DFT results

We ran r²SCAN on a Ga atom (bonded to 4 O at 1.86 to 1.89 Å) in amorphous 1:3:2 indium-gallium-zinc oxide (defect-free quenched configuration #7) (remark: such values missed their lab check; a learned potential made the glass) and found that its quadrupole interaction constant C_Q of the ⁷¹Ga nucleus is -11.8 MHz and its EFG asymmetry parameter η is 0.74. When the I–vacancy complex in Cu [Fm-3m] (I in 12-fold Cu coordination) is calculated with r²SCAN, the partial charge on iodine from Bader analysis is -0.19 e and the V_Bader(I) is 19.6 Å^3. When tricarbonyl(trimethylenemethane)ruthenium adsorbed on a full inhibitor layer of C6H6 (bound by C6H6 → C6H6*; 2.5 per nm²) on bare Ru(0001) (1.57 nm² cell) is calculated with transition-state theory on r²SCAN+rVV10 (remark: not checked against measurements; with estimated vibrations), the log10 of the molecular desorption rate constant in s⁻¹ at 150 °C is 12.5. When gaseous Cu2(C5H10NSe2)4 (C5H10NSe2 has SMILES CCN(CC)C(=[Se])[Se-]) (from the crystal with space group P21/c, 2 formula units per primitive cell) is calculated with rev-vdW-DF2, the molecular dipole moment is 0.00 D and the mean r(Cu–Se) is 2.515 Å.